First-principles data

Crystal & Theory & Remark & Allen-Feldman thermal conductivity at 100 K [W/m-K] & Allen-Feldman thermal conductivity at 150 K [W/m-K] & Allen-Feldman thermal conductivity at 200 K [W/m-K] & Allen-Feldman thermal conductivity at 250 K [W/m-K] & Allen-Feldman thermal conductivity at 400 K [W/m-K] & Allen-Feldman thermal conductivity at 500 K [W/m-K] \\
\hline
glassy (ZnO)0.802(In2O3)0.198 & r²SCAN+rVV10 & a learned potential made the glass; this method failed its lab check; its conductivities tend to be low & 0.468 & 0.599 & 0.687 & 0.746 & 0.833 & 0.858 \\